compound  space group  case  experiment  functional  remark  result
L12 triiron aluminide  -  -  Fe3Al (Fm-3m): saturation moment per atom = 1.3 μB  revTPSS  -  magnetization M 1.73 μB per atom
Li2Cr3Si3  P63/mcm  -  -  DFT-r2SCAN  -  cell volume per atom 12.9 Å^3/atom
Ti$_4$MnAl$_3$  No. 123  double counting: fixed, bands: pbesol, kelvin: 600  -  PBEsol+DMFT at 600 K with a fixed double counting, paramagnetic  -  DMFT-calculated electronic gap of the paramagnet 0.0 eV; long-lived local magnetic moment (DMFT) 2.56 μ_B; DMFT local moment μ$_{loc}$ (instantaneous) 3.03 μ_B
Ti$_2$VMoTe$_5$  No. 2  -  -  r2SCAN+rVV10  -  largest site-resolved magnetic moment 2.40 μ_B; magnetization 0.01 T; spin polarization ratio at the Fermi energy (absolute value) 27 %
Pd3RhSe4  P2/m  -  -  DFT-r2SCAN  -  crystal density 7.73 g/cm3; decomposition energy (negative if stable) 89 meV per atom; E$_{coh}$ 3.80 eV atom⁻¹; D(E$_F$) 0.50 per eV per atom
corundum-type divanadium trioxide  -  -  -  DFT-r2SCAN  the magnetic order is undecided  magnetization M 0.00 μB per atom
LaYNiS$_5$  No. 129  -  -  r2SCAN+rVV10  -  crystal density 4.71 g/cm3; decomposition energy (negative if stable) 188 meV per atom; E$_{coh}$ 5.16 eV atom⁻¹; D(E$_F$) 0.11 per eV per atom
YRuGaSb3  P4/nmm  -  -  r2SCAN+rVV10  -  crystal density 7.88 g/cm3; decomposition energy (negative if stable) 244 meV per atom; E$_{coh}$ 4.17 eV atom⁻¹; D(E$_F$) 0.28 per eV per atom
Lu$_2$RuO$_5$  No. 12  -  -  DFT-r2SCAN  the magnetic order is undecided  largest site-resolved magnetic moment 0.59 μ_B; magnetization 0.12 T; energy gain of the FM state over the most stable alternative spin configuration -1 meV per magnetic atom
zirconium(IV) molybdate  No. 12  -  -  r2SCAN+rVV10  -  E$_f$ -2.55 eV atom⁻¹
Cs$_6$GaSb$_3$  No. 11  -  -  r2SCAN+rVV10  -  calculated minimum vertical gap between the valence and conduction bands 1.11 eV
Sr$_2$Bi$_2$O$_7$  No. 74  -  -  r2SCAN+rVV10  -  magnetization M 0.00 μB per atom
baria  No. 117  -  -  DFT-r2SCAN  -  cell volume per atom 28.1 Å^3/atom
ZnAl2SnO5  Pca21  -  -  r2SCAN+rVV10  -  cell volume per atom 11.1 Å^3/atom
iron orthovanadate  No. 7  -  -  r2SCAN+U  -  magnetization M 0.00 μB per atom
Ag$_2$CuPO$_4$  No. 14  -  -  r2SCAN+rVV10  the magnetic order is undecided  largest site-resolved magnetic moment 0.68 μ_B; magnetization 0.00 T; spin polarization ratio at the Fermi energy (absolute value) 0.00 %; energy gain of the FM state over the most stable alternative spin configuration -1 meV per magnetic atom